DFT results

Q: What does r2SCAN give for Y2Mn2O3S2 [I4/mmm]?
A: The magnetization M is 0.00 μB per atom.

Q: What does r2SCAN+rVV10 give for CuMnOSe [Pc] (remark: the magnetic order is undecided)?
A: The magnetization M is 0.37 μB per atom.

Task: estimate the r2SCAN result for RbN [Immm].
Answer: magnetization M 0.00 μB per atom

Q: What does r2SCAN+U give for BaNi2Cl6 [Pbcn]?
A: The magnetization M is 0.00 μB per atom.